When KBSi2O6 [P2_12_12_1, No. 19] (at 1.5 GPa) is calculated with DFT (PBEsol), the calculated smallest direct gap is 5.594 eV.